ordered Si₁.₅Sn₀.₂₅Ge₀.₂₅C (No. 1)
functional: PET-OMat-S (machine-learned potential)
average volume per atom: 14 Å^3/atom

Sn₃ZrS₆Te₂ (No. 8)
functional: DFT-PBE
ΔEf: -0.5 eV/atom